Calculated properties

According to r2SCAN+U, LiCo₂FeO₆ in P1, No. 1 has a ΔEf of -1.3 eV per atom.

According to r2SCAN, TaOs in Pm3̄m, No. 221 has a ΔEf of -0.3 eV per atom.